Simulation summary

With transition-state theory on HSE06-D3(BJ)//r²SCAN+rVV10, we obtain for the reaction O-H* + Hf(NMe2)4 → O-Hf(NMe2)3* + HNMe2 (Hf(NMe2)4 = tetrakis(dimethylamido)hafnium) at a full inhibitor layer of 1-hexyne (bound by BuCCH + OH* → C6H9* + H2O; 5.0 per nm²) on amorphous HfO2 surface with an OH density of 6.7 nm⁻² (1.19 nm² supercell, gas pressure 10 Pa) (remark: not checked against measurements; from a constrained structure, not a true saddle; one patch of a glass that a learned potential made; the final products' energy is unknown; with estimated vibrations) a log10 of net reaction events per site per second at 150 °C, disregarding competing reactions of -65.5, a log10 of net reaction events per site per second at 250 °C, disregarding competing reactions of -54.0 and a log10 of net reaction events per site per second at 350 °C, disregarding competing reactions of -46.2.